DFT results

1. trigonal cadmium mercury telluride (CdHgTe2) in P3m1, uniaxially strained by -1.2% along [1-100]: DFT (PBE) a 4.656 Å, c-axis lattice parameter 7.703 Å, mass per unit volume 6.467 g/cc, average nearest-neighbor distance 2.865 Å, shortest Te–X distance (X in the first shell) 2.861 Å, distance from tellurium to the furthest atom in its first coordination sphere 2.884 Å